Calculated properties

We ran r2SCAN+rVV10 on orthorhombic Fe2KS3 (space group #63) and found that its bulk modulus B is 25 GPa.
We ran DFT-PBEsol on hexagonal N3RhTi4 (space group #194) and found that its bulk modulus B is 256 GPa.
We ran DFT-r2SCAN on tetragonal B15Ba2Li2 (space group #123) and found that its bulk modulus B is 148 GPa.
We ran DFT-r2SCAN on hexagonal Bi2Hf6Mn (space group #189) and found that its bulk modulus B is 109 GPa.
We ran DFT-r2SCAN on tetragonal C3Fe4Sr (space group #123) and found that its bulk modulus B is 127 GPa.
We ran DFT-r2SCAN on cubic Ni8Rh8Sc6Si7 (space group #225) and found that its bulk modulus B is 183 GPa.
We ran DFT-r2SCAN on rhombohedral Ba2IrMgO6 (space group #166) and found that its bulk modulus B is 116 GPa.
When ScTi2CN2 (space group Immm) is calculated with DFT-r2SCAN, the bulk modulus B is 255 GPa.
We ran DFT-r2SCAN on orthorhombic Ca2O7Ru2 (space group #46) and found that its bulk modulus B is 158 GPa.
We ran DFT-r2SCAN on trigonal Co9Ni3ScSn9Zr8 (space group #157) and found that its bulk modulus B is 127 GPa.
We ran DFT-r2SCAN on trigonal CrPdTe2 (space group #164) and found that its bulk modulus B is 79 GPa.
We ran r2SCAN+U on orthorhombic B2Fe3LiNi2O10 (space group #55) and found that its bulk modulus B is 166 GPa.